Q: What does r2SCAN with HSE06 band edges give for In on La's site in hexagonal La2O3 (P-3m1)?
A: The zero-phonon transition energy for hole capture by the q = -2 defect is 3.52 eV, the lattice relaxation energy for hole capture by the -2 charge state is 1.26 eV, the mean energy of the phonons coupled to hole capture by a centre of charge -2 is 42 meV, the S (Huang–Rhys, lower bound) for h⁺ capture at q = -2 is 30.3, the classical hole capture barrier from the configuration coordinate diagram (initial charge -2) is 1.01 eV and the emission bandwidth at 300 K for hole capture by a center of charge -2 is 0.66 eV.

Task: estimate the r2SCAN with HSE06 band edges result for the iron interstitial in zircon-type hafnium(IV) silicate (remark: a lower state may be missing).
Answer: ZPL of the conduction-band-to-defect transition (initial charge state +2) 3.70 eV, lattice reorganization energy λ (e⁻ capture, initial q = +2) 1.06 eV, mean phonon energy ħω for electron capture at q = +2 69 meV, lower-bound estimate of the Huang–Rhys parameter S for electron trapping in charge state +2 15.4, classical CC-diagram barrier to nonradiative electron trapping by a defect of charge +2 1.65 eV and PL FWHM (300 K, electron capture, initial charge +2) 0.68 eV